Q: What does DFT-r2SCAN give for Sc2WCoOs4B2 in P4/mmm?
A: The V/N is 13.9 Å³ per atom.

Task: estimate the DFT-r2SCAN result for Hf6V2Ge in I4/mcm.
Answer: ρ_calc 11.53 g/cm³, energy above the lowest-energy combination of other phases 147 meV/atom, cohesion energy 5.80 eV/atom and density of states at the Fermi level 1.12 per eV per atom

Q: What does DFT-r2SCAN give for Mg4HfN4 in Pbcn (without spin polarization)?
A: The ρ_calc is 4.88 g/cm³ and the cohesion energy is 4.60 eV/atom.

Q: What does DFT-r2SCAN give for NaCoH4 in P4/mmm?
A: The ρ_calc is 2.97 g/cm³, the energy above the lowest-energy combination of other phases is 151 meV/atom and the cohesion energy is 2.55 eV/atom.